DFT results

formula & symmetry & theory & result \\
\hline
Ge$_2$TiSiN$_4$ & I$\bar{4}$ & PBEsol & volume 13 Å³ per atom \\
Pb2Ti2P3F3 & Pmmm & PBE & density of states within about 0.2 eV of the Fermi level 0.460 states/eV per atom \\